Calculated properties

intermetallic Y2Ir2In (Immm), (100) plane strained biaxially by +3%
functional: r2SCAN
a-axis lattice constant: 4.244 angstrom
lattice parameter b: 6.070 angstrom
c: 8.570 angstrom
crystal density: 10.19 g/cc
average nearest-neighbor distance: 2.801 angstrom
minimum first-shell coordination distance d_min of Ir: 2.599 angstrom